DFT results

As dangling bond backed by one each of As, Ga and In, with a NH<sub>2</sub> group added, near the interface of Al<sub>2</sub>O<sub>3</sub> on As-terminated In<sub>0.5</sub>Ga<sub>0.5</sub>As(001), interface 1 (Al<sub>2</sub>O<sub>3</sub> on the upper As-terminated In<sub>0.5</sub>Ga<sub>0.5</sub>As(001) face), 0.9 Å into the In<sub>0.5</sub>Ga<sub>0.5</sub>As
functional: HISS
remark: one site in one model; the carrier is trapped on other atoms nearby; the site was built around H, so may be tight; a lower structure may be missing; the passivant also bonds to other atoms; its depth differs with its charge; not checked against measurements
NH<sub>2</sub>-radical binding energy (bound if >0), q = 0 before and after binding: 2.85 eV
NH<sub>2</sub> binding energy (positive = bound), free-radical reference, Fermi level at the top of the In<sub>0.5</sub>Ga<sub>0.5</sub>As valence band: 2.85 eV

Si dangling bond backed by Si_2O, with added NH<sub>2</sub>, in the interface region of HfO<sub>2</sub> on a Si(001) substrate, 0.6 Å from the bottom HfO<sub>2</sub>/Si(001) interface (interface 2), on the Si side
functional: HISS
remark: one site in one model; the site was built around H, so may be tight; a lower structure may be missing; the passivant also bonds to other atoms; its depth differs with its charge; not checked against measurements
NH<sub>2</sub>-radical binding energy (bound if >0), q = 0 before and after binding: 4.31 eV
ΔE<sub>b</sub> (positive if bound) relative to a free NH<sub>2</sub> radical for E<sub>F</sub> = E<sub>VBM</sub>(Si): 3.85 eV
E<sub>bind</sub> (gas-phase NH<sub>2</sub> radical reference, >0 = bound), E<sub>F</sub> at midgap of Si: 4.31 eV
passivation energy relative to a free NH<sub>2</sub> radical (positive for binding), E<sub>F</sub> at the conduction-band edge of Si: 4.24 eV